transition-state theory on PBE0-D3(BJ) run on the gas-phase reaction CoCp(chd) + H2 → CoH(chd) + CpH, chd: 1,3-cyclohexadiene (remark: not checked against measurements; the products need a change of spin; oxidative addition wasn't searched) finished: lg(k′/s⁻¹) at 200 °C and 100 Pa coreactant partial pressure, pseudo-first-order = -17.5, lg(k′/s⁻¹) at 300 °C and 100 Pa coreactant partial pressure, pseudo-first-order = -13.7, lg(k′/s⁻¹) at 400 °C and 100 Pa coreactant partial pressure, pseudo-first-order = -11.1
transition-state theory on ωB97M-V//PBE0-D3(BJ) run on gas-phase reaction Rh(C5Me5)(chd) + NH3 → Rh(NH2)(chd) + C5Me5H, chd: 1,3-cyclohexadiene (remark: not checked against measurements; the saddle lies below the separated products; the barrier from the reactants' complex may be much higher) finished: lg(k′/s⁻¹) at 200 °C and 100 Pa coreactant partial pressure, pseudo-first-order = -19.4, lg(k′/s⁻¹) at 300 °C and 100 Pa coreactant partial pressure, pseudo-first-order = -15.7, lg(k′/s⁻¹) at 400 °C and 100 Pa coreactant partial pressure, pseudo-first-order = -13.1
transition-state theory on CCSD(T)//PBE0-D3(BJ) run on the gas-phase reaction InEt2(hmds) + NH3 → InEt(NH2)(hmds) + C2H6, hmds: bis(trimethylsilyl)amido (remark: not checked against measurements; the barrier from the reactants' complex may be much higher) finished: lg(k′/s⁻¹) at 200 °C and 100 Pa coreactant partial pressure, pseudo-first-order = -8.0, lg(k′/s⁻¹) at 300 °C and 100 Pa coreactant partial pressure, pseudo-first-order = -6.2, lg(k′/s⁻¹) at 400 °C and 100 Pa coreactant partial pressure, pseudo-first-order = -4.9
transition-state theory on CCSD(T)//PBE0-D3(BJ) run on the gas-phase reaction MoCp(allyl)(CO)2 + H2 → Mo(allyl)H(CO)2 + CpH (remark: not checked against measurements; the saddle lies below the separated products; oxidative addition wasn't searched) finished: lg(k′/s⁻¹) at 200 °C and 100 Pa coreactant partial pressure, pseudo-first-order = -22.7, lg(k′/s⁻¹) at 300 °C and 100 Pa coreactant partial pressure, pseudo-first-order = -17.9, lg(k′/s⁻¹) at 400 °C and 100 Pa coreactant partial pressure, pseudo-first-order = -14.6
transition-state theory on ωB97M(2)//PBE0-D3(BJ) run on gas-phase reaction InMe2(dmp) + HF → InMeF(dmp) + CH4, dmp: 3-dimethylaminopropyl (remark: not checked against measurements; the barrier from the reactants' complex may be much higher) finished: lg(k′/s⁻¹) at 200 °C and 100 Pa coreactant partial pressure, pseudo-first-order = -0.1, lg(k′/s⁻¹) at 300 °C and 100 Pa coreactant partial pressure, pseudo-first-order = 0.4, lg(k′/s⁻¹) at 400 °C and 100 Pa coreactant partial pressure, pseudo-first-order = 0.7
transition-state theory on PBE0-D3(BJ) run on gas-phase reaction Al(OtBu)3 + H2O → Al(OH)(OtBu)2 + tBuOH (remark: not checked against measurements; the saddle lies below the separated products; the reactants first form a complex; the barrier from the reactants' complex may be much higher; at the collision or kT/h limit) finished: lg(k′/s⁻¹) at 400 °C and 100 Pa coreactant partial pressure, pseudo-first-order = 6.9
transition-state theory on ωB97M-V//PBE0-D3(BJ) run on the gas-phase reaction Sn(NEt2)4 + H2O → Sn(NEt2)3(OH) + HNEt2 (remark: not checked against measurements; the barrier from the reactants' complex may be much higher) finished: lg(k′/s⁻¹) at 200 °C and 100 Pa coreactant partial pressure, pseudo-first-order = 1.0, lg(k′/s⁻¹) at 300 °C and 100 Pa coreactant partial pressure, pseudo-first-order = 1.2, lg(k′/s⁻¹) at 400 °C and 100 Pa coreactant partial pressure, pseudo-first-order = 1.3
transition-state theory on ωB97M(2)//PBE0-D3(BJ) run on gas-phase reaction WO2I2 + H2 → WO2HI + HI (remark: not checked against measurements) finished: lg(k′/s⁻¹) at 200 °C and 100 Pa coreactant partial pressure, pseudo-first-order = -12.8, lg(k′/s⁻¹) at 300 °C and 100 Pa coreactant partial pressure, pseudo-first-order = -9.9, lg(k′/s⁻¹) at 400 °C and 100 Pa coreactant partial pressure, pseudo-first-order = -7.8